Calculated properties

Q: What does DFT-PBE give for Zn2SSe [#115] (+2.4% biaxial strain in the (110) plane)?
A: The relative change in the (110) interplanar spacing is -2.805 %.

Task: estimate the DFT (LDA) result for CdHgSSe [P3m1] (+1% biaxial strain in the (0001) plane).
Answer: wavenumber of the lowest-lying optical phonon at the Brillouin zone centre (negative if imaginary) 28.36 cm-1

Q: What does PBE+D3(BJ) give for W4S5Se3 [#6] (Pm order with 25% unlike pairs)?
A: The E_f is -0.79 eV per atom.

Q: What does PBE+U give for KCo2Nb3O10 [#123]?
A: The unit cell dimension a is 3.970 Å and the c lattice constant is 14.96 Å.

Task: estimate the PBE+U result for GdIr3Ga7 [#167].
Answer: unit cell dimension a 7.947 Å and c lattice constant 21.09 Å

Q: What does optB88-vdW give for AuAg9In2 [#65] (+1.6% uniaxial strain along [100])?
A: The DOS within ~0.4 eV of E_F is 0.299 states/eV per atom and the σ (uniaxial, tension positive) is 1.428 GPa.

Q: What does SevenNet-l3i5 (machine-learned potential) give for HfZr6TiN8 [#10] (+1.5% uniaxial strain along [010])?
A: The volume per atom is 12.0 Å3/atom.

Task: estimate the DFT (LDA) result for Zn2PbGeO6 [R3].
Answer: calculated VBM–CBM gap 0.16 eV

Task: estimate the HSE06@PBE result for GeSi2O6 [#5] (-0.8% biaxial strain in the (100) plane).
Answer: calculated minimum direct band gap 6.867 eV

Task: estimate the DFT-PBE result for Ge3SO6 [Cmcm] (at 2 GPa).
Answer: electron effective mass 0.61 m0

Task: estimate the DFT (LDA) result for ZrTiS4 [#59] (remark: doubtful: it relaxed to a cell whose proportions differ from the given one's by over 8%).
Answer: hole effective mass m_h* harmonically averaged over directions 0.304 m0

Q: What does DFT-PBE give for Ni3Sn2Sb2 [#12] (-0.5% uniaxial strain along [001])?
A: The DOS within ~0.2 eV of E_F is 0.438 states/eV per atom, the E_strained − E_unstrained is 0.142 meV/atom and the σ (uniaxial, tension positive) is -0.537 GPa.

Q: What does mBJ give for Pb3HfZr2Se9 [#156] (at 2 GPa)?
A: The calculated minimum direct band gap is 0.736 eV.

Q: What does DFT-r2SCAN give for CuAuGa2Se4 [#82]?
A: The E_f is -0.48 eV per atom.

Task: estimate the DFT-r2SCAN result for PdNi6AuIn4 [#25].
Answer: DOS within ~0.4 eV of E_F 0.705 states/eV per atom

Q: What does r2SCAN+rVV10 give for Zr2WVO8 [#65]?
A: The volume per atom is 12.0 Å3/atom.